orthorhombic Sc<sub>2</sub>SbSe (Pnma, no. 62) was studied in r²SCAN, where its magnetic moment equals 0.00 Bohr magnetons per atom.

zincospiroffite (Zn<sub>2</sub>Te<sub>3</sub>O<sub>8</sub>) was studied in r²SCAN, where its magnetic moment equals 0.00 Bohr magnetons per atom.

Within r²SCAN, tetragonal PdCrSbO<sub>6</sub> (P4<sub>2</sub>nm, no. 102) is found to have a magnetic moment of 0.00 Bohr magnetons per atom.

Within r²SCAN, monoclinic La<sub>2</sub>Ir<sub>2</sub>Be (C2/c, no. 15) is found to have a magnetic moment of 0.00 Bohr magnetons per atom.

monoclinic MnSb<sub>7</sub>As<sub>24</sub>Te<sub>48</sub> (Cm, no. 8) was studied in r2SCAN+rVV10 (remark: the magnetic order is undecided), where its magnetic moment equals 0.05 Bohr magnetons per atom.

LiLaO2 (P21/c) was studied in r²SCAN, where its magnetic moment equals 0.00 Bohr magnetons per atom.

monoclinic RbRe<sub>3</sub>As<sub>2</sub> (C2/m, no. 12) was studied in GGA-PBEsol, where its magnetic moment equals 0.00 Bohr magnetons per atom.

Within r²SCAN, orthorhombic Sr<sub>2</sub>Pt<sub>4</sub>In<sub>3</sub> (Cmce, no. 64) is found to have a magnetic moment of 0.00 Bohr magnetons per atom.

monoclinic Zr<sub>2</sub>Ni<sub>7</sub> (C2/m, no. 12) was studied in r²SCAN, where its magnetic moment equals 0.00 Bohr magnetons per atom.

rhombohedral Sc<sub>2</sub>N (R-3m, no. 166) was studied in GGA-PBEsol, where its magnetic moment equals 0.00 Bohr magnetons per atom.

Within HSE, BiTiNbO6 (P1) is found to have a magnetic moment of 0.00 Bohr magnetons per atom.

Within r²SCAN, Mg3ZnSe4 (P-43m) is found to have a magnetic moment of 0.00 Bohr magnetons per atom.

Within SCAN, hexagonal ordered Hf<sub>0.75</sub>Zr<sub>0.25</sub>N (P6<sub>3</sub>/mmc, no. 194) is found to have a magnetic moment of 0.00 Bohr magnetons per atom.

CaIn2GeN4 (I-42m) was studied in r²SCAN, where its magnetic moment equals 0.00 Bohr magnetons per atom.

CaAg3In2 (P6/mmm) was studied in r²SCAN, where its magnetic moment equals 0.00 Bohr magnetons per atom.

Within r²SCAN, HoAsSe (Pnma) (remark: 4f moments left out) is found to have a magnetic moment of 0.00 Bohr magnetons per atom.

orthorhombic Nd<sub>3</sub>CuGe<sub>2</sub> (Pnma, no. 62) was studied in r²SCAN (remark: 4f moments left out), where its magnetic moment equals 0.30 Bohr magnetons per atom.

Within r²SCAN, rhombohedral Zr<sub>4</sub>CN<sub>3</sub> (R-3m, no. 166) is found to have a magnetic moment of 0.00 Bohr magnetons per atom.

tetragonal Cu<sub>2</sub>SeCl (I-42d, no. 122) was studied in r²SCAN, where its magnetic moment equals 0.00 Bohr magnetons per atom.

Within r²SCAN, monoclinic Zr<sub>4</sub>Cu<sub>2</sub>In<sub>5</sub> (P2/m, no. 10) is found to have a magnetic moment of 0.00 Bohr magnetons per atom.

Within r2SCAN+rVV10, triclinic Mg<sub>8</sub>Zn<sub>3</sub>SnTe<sub>12</sub> (P1, no. 1) is found to have a magnetic moment of 0.00 Bohr magnetons per atom.

Within r²SCAN, SrLu7Nb8C16 (P-1) is found to have a magnetic moment of 0.00 Bohr magnetons per atom.

anti-Ruddlesden–Popper Ba4As2O (I4/mmm) was studied in r2SCAN+rVV10, where its magnetic moment equals 0.00 Bohr magnetons per atom.

Within r2SCAN+rVV10, monoclinic Sr<sub>3</sub>IrO<sub>6</sub> (P2<sub>1</sub>/c, no. 14) is found to have a magnetic moment of 0.00 Bohr magnetons per atom.

Within r²SCAN, ThCu2Al3 (P6/mmm) is found to have a magnetic moment of 0.00 Bohr magnetons per atom.

Within HSE, triclinic La<sub>8</sub>Sc<sub>7</sub>InO<sub>24</sub> (P-1, no. 2) is found to have a magnetic moment of 0.00 Bohr magnetons per atom.

orthorhombic Cu<sub>3</sub>Sn (Cmcm, no. 63) was studied in r²SCAN, where its magnetic moment equals 0.00 Bohr magnetons per atom.

Within r2SCAN+rVV10, orthorhombic Sr<sub>3</sub>Zn<sub>4</sub>Sn<sub>4</sub> (Immm, no. 71) is found to have a magnetic moment of 0.00 Bohr magnetons per atom.

tetragonal ScVGe (I4/mmm, no. 139) was studied in GGA-PBEsol, where its magnetic moment equals 0.00 Bohr magnetons per atom.

monoclinic CaBiTaO<sub>5</sub> (P2<sub>1</sub>/c, no. 14) was studied in HSE, where its magnetic moment equals 0.00 Bohr magnetons per atom.

Within HSE, Ag2CdSiO4 (I-4) is found to have a magnetic moment of 0.00 Bohr magnetons per atom.

Within r²SCAN, tetragonal dinickel boride (I4/mcm, no. 140) is found to have a magnetic moment of 0.00 Bohr magnetons per atom.